At the r2SCAN+rVV10 level, the point defect Pd_Cu in intermetallic La5CuBi3 (P63/mcm) (1 of 4 replaced) shows an electronic DOS in a window of about ±0.4 eV centered on the Fermi energy of 0.982 states/eV per atom.

At the SG4 level, Zn substituting for Au in Ca3Pd8Au (R3m) (1 in 4) shows an electronic DOS in a window of about ±0.4 eV centered on the Fermi energy of 0.560 states/eV per atom.

According to SG4, Ag2TeSeS (Cm) has an electronic DOS in a window of about ±0.4 eV centered on the Fermi energy of 0.380 states/eV per atom and an excess enthalpy over a mechanical mixture of C2/m Ag2Te2S and C2/m Ag2Se2S of -1.052 meV per atom.

At the HSE06 hybrid DFT level, Pt2AuSn4 (R-3m) shows an electronic DOS in a window of about ±0.4 eV centered on the Fermi energy of 0.290 states/eV per atom.

At the DFT-LDA level, PbO2 (Pnma) (remark: doubtful: the average over energy may be far from the value at the Fermi level itself, and can even change the other way) shows an electronic DOS in a window of about ±0.4 eV centered on the Fermi energy of 0.522 states/eV per atom.

According to r2SCAN+SOC, Ag substituting for Au in AuGeAs2 (I-42d) (1 in 8) has an electronic DOS in a window of about ±0.4 eV centered on the Fermi energy of 0.407 states/eV per atom.

At the r2SCAN meta-GGA level, the point defect Zr_Ti in intermetallic TiRh3 (Pm-3m) (25% Zr-doped) shows an electronic DOS in a window of about ±0.4 eV centered on the Fermi energy of 0.849 states/eV per atom.

According to r2SCAN+rVV10, Al substituting for Ga in Zr2PdNiCu2Ga2 (P-4m2) (1 in 8) has an electronic DOS in a window of about ±0.4 eV centered on the Fermi energy of 0.392 states/eV per atom.

At the DFT (PBEsol) level, the point defect Si_Al in scandium aluminum nitride (Sc4AlN3) (P63/mmc) (25% Si-doped) shows an electronic DOS in a window of about ±0.4 eV centered on the Fermi energy of 0.253 states/eV per atom.

According to HSE12, intermetallic V5Al (C2/m) has an electronic DOS in a window of about ±0.4 eV centered on the Fermi energy of 0.507 states/eV per atom.

At the DFT (PBEsol) level, intermetallic Ag3Cu2Al5 (Cm) shows an electronic DOS in a window of about ±0.4 eV centered on the Fermi energy of 0.269 states/eV per atom.

At the r2SCAN+SOC level, the point defect Al_Ge (site 1 of 3) in rhodium germanide (RhGe4) (P3121) (1 of 24 replaced) shows an electronic DOS in a window of about ±0.4 eV centered on the Fermi energy of 0.237 states/eV per atom.

According to DFT (PBEsol), a neutral W-on-Ge antisite (next to 4 Mo, 5 Si and 1 W) in W2MoGe2Si4 (I4mm) (36-atom cell) has an electronic DOS in a window of about ±0.4 eV centered on the Fermi energy of 0.276 states/eV per atom.

At the DFT (PBEsol) level, the point defect W_Ti in intermetallic HfTiTaPd (P4mm) (1 of 8 replaced) shows an electronic DOS in a window of about ±0.4 eV centered on the Fermi energy of 0.890 states/eV per atom.

According to PBEsol+SOC, the point defect Pt_Fe in austenite (elemental iron) (1 of 27 replaced) has an electronic DOS in a window of about ±0.4 eV centered on the Fermi energy of 1.256 states/eV per atom, a total magnetization of the cell of 68.9 μ_B, a maximum local spin moment of 2.636 μ_B and a maximum absolute local orbital moment of 0.079 μ_B.

At the r2SCAN+rVV10 level, the point defect V_Ni (q = 0) (next to 8 Al) in intermetallic IrNi3CuAl5 (P4mm) (calculated in a cell of 40 atoms) shows an electronic DOS in a window of about ±0.4 eV centered on the Fermi energy of 0.304 states/eV per atom.

At the r2SCAN meta-GGA level, the point defect Mg_Nb in C15 NbCo2 (Fd-3m) (1 of 8 replaced) shows an electronic DOS in a window of about ±0.4 eV centered on the Fermi energy of 1.049 states/eV per atom, a spin polarization P close to the Fermi level of -10.94 %, a total magnetization of the cell of 26.09 μ_B and a maximum local spin moment of 1.688 μ_B.

At the HISS level, the point defect Se_N (site 1 of 2) in Al5N4As (Cm) (1 of 12 replaced) shows an electronic DOS in a window of about ±0.4 eV centered on the Fermi energy of 0.070 states/eV per atom.

At the DFT (PBEsol) level, the point defect Fe_Ru in intermetallic TaRuCoZn (F-43m) (1 of 8 replaced) shows an electronic DOS in a window of about ±0.4 eV centered on the Fermi energy of 0.304 states/eV per atom.

At the PBEsol+SOC level, intermetallic NpAl2 (Fd-3m) shows an electronic DOS in a window of about ±0.4 eV centered on the Fermi energy of 1.790 states/eV per atom, a maximum local spin moment of 3.367 μ_B and a maximum absolute local orbital moment of 2.692 μ_B. As measured, it has an ordered moment of 1.6 μB (MgCu2 type, for Np).

At the HSE06 hybrid DFT level, a neutral N vacancy (next to 6 Hf) in MgHf3N4 (Pm-3m) (32-atom cell) shows an electronic DOS in a window of about ±0.4 eV centered on the Fermi energy of 0.163 states/eV per atom.

According to HSE03, the point defect Ag_Ga in MAX-phase Ti2GaN (1 of 8 replaced) has an electronic DOS in a window of about ±0.4 eV centered on the Fermi energy of 0.355 states/eV per atom.

According to DFT (PBEsol), the point defect O_i (q = 0) in strontium tantalum oxide (Sr3Ta4O12) (Im-3) (calculated in a cell of 38 atoms) has an electronic DOS in a window of about ±0.4 eV centered on the Fermi energy of 0.119 states/eV per atom.

At the BEEF-vdW level, La6Al2NO (Fm-3m) shows an electronic DOS in a window of about ±0.4 eV centered on the Fermi energy of 0.644 states/eV per atom.